* Mo-site Nb paired with a neighbouring Se vacancy in free-standing ML 2H-MoSe2: HSE06 (remark: the defect holds the carrier little better than the perfect sheet does; such values missed their lab check) (-/2-) thermodynamic transition level above the valence band edge 2.33 eV, (-/2-) thermodynamic transition level below the conduction band edge -0.35 eV, position of the -1/-2 defect transition level relative to E_vac -3.39 eV
* rhombohedral aluminium fluoride, point defect Mo_Al: HSE06 (remark: less sure for a partly filled d or f shell; the host's gap may be too narrow) (2+/+) thermodynamic transition level above the valence band edge 2.29 eV, (2+/+) thermodynamic transition level below the conduction band edge 8.25 eV, (+/0) thermodynamic transition level above the valence band edge 4.50 eV, (+/0) thermodynamic transition level below the conduction band edge 6.04 eV, (0/-) thermodynamic transition level above the valence band edge 9.42 eV, (0/-) thermodynamic transition level below the conduction band edge 1.11 eV
* hexagonal lanthana (P-3m1, No. 164), point defect N_i: G0W0 from r²SCAN + r²SCAN relaxation energies (remark: a lower state may be missing; r2SCAN misplaces the host's 4f levels; the host's gap may be too narrow; not converged with the cell's size; not checked against measurements) (3+/2+) thermodynamic transition level above the valence band edge 1.00 eV, (0/-) thermodynamic transition level above the valence band edge 2.56 eV
* 3C-silicon carbide, point defect Fe_Si, lowest-energy configuration for each charge state: HSE06 (remark: not checked against measurements) (0/-) thermodynamic transition level above the valence band edge 0.99 eV, pressure coefficient of the energy separation from the VBM up to the (0/-1) level 9 meV/GPa, rate of change with pressure of EC − ET for the (0/-1) level -11 meV/GPa
* diamond cubic Si (Fd-3m), Se on Si's site next to Se on Si's site, net spin 0 μB at charge +2 and 1 μB at charge +1: HISS (remark: this method missed its lab check) (2+/+) thermodynamic transition level above the valence band edge 1.04 eV, (2+/+) thermodynamic transition level below the conduction band edge 0.38 eV
* baddeleyite-type hafnia, point defect B_i, M_tot = 1 μ_B at q = -2, M_tot = 0 μ_B at q = -3, metastable state at q = -2: DD-r²SCAN (remark: one charge is never the lowest (negative U)) (2-/3-) thermodynamic transition level above the valence band edge 5.03 eV, (2-/3-) thermodynamic transition level below the conduction band edge 1.55 eV
* single N-for-O substitution in an amorphous oxide with cation composition In:Ga:Zn = 1:2:1, site: O, original neighbors: Ga 1.95 Å, Ga 1.98 Å, Zn 2.03 Å, In 2.16 Å: HSE06 (remark: a learned potential made the glass; not checked against measurements, and a related check on crystals missed; one site in one model) (+/-) thermodynamic transition level above the valence band edge 1.83 eV
* C (Fd-3m), Os on C's site, in its lowest form at each charge: HSE06 (0/-) thermodynamic transition level above the valence band edge 5.09 eV, pressure coefficient of the energy separation from the VBM up to the (0/-1) level 4 meV/GPa, rate of change with pressure of EC − ET for the (0/-1) level 1 meV/GPa
* monoclinic zirconium dioxide, point defect Ru_i: r²SCAN with HSE06 band edges (remark: a lower state may be missing; less sure for a partly filled d or f shell; an unsure finite-size correction; the host's gap may be too narrow) (4+/3+) thermodynamic transition level above the valence band edge 1.28 eV, (4+/3+) thermodynamic transition level below the conduction band edge 3.93 eV, (3+/2+) thermodynamic transition level above the valence band edge 1.97 eV, (3+/2+) thermodynamic transition level below the conduction band edge 3.24 eV
* Ga atom inserted into amorphous Al2O3, cell average, taking the minimum-energy configuration from each cell: HSE06 on r²SCAN geometries (remark: not checked against measurements; a learned potential made the glass) (3+/+) thermodynamic transition level above the valence band edge 2.70 eV
* Al3N4Y (Cm, No. 8), point defect Mg_Al, alloy with ordered site occupancy, 2a crystallographic site with 4 adjacent nitrogen atoms, 1.95 Å away on average: r²SCAN with HSE06 band edges (remark: the host's gap may be too narrow; this method missed its lab check) (+/-) thermodynamic transition level above the valence band edge 0.89 eV, (+/-) thermodynamic transition level below the conduction band edge 2.82 eV
* O interstitial in low-density amorphous InGaZnO4 (5.53 g/cm³), peroxide site, bond lengths at q = 0: O(1)–Ga 1.87 Å, O(1)–Zn 1.95 Å, O(2)–Zn 1.96 and 2.19 Å: HSE06 (remark: a learned potential made the glass; not checked against measurements, and a related check on crystals missed; one site in one model; includes a lasting rearrangement of the glass) (0/2-) thermodynamic transition level above the valence band edge 1.56 eV